CdHg₃S₄ (P-43m) | LDA | formation energy referenced to the F-43m phases of HgS and CdS 2.770 meV per atom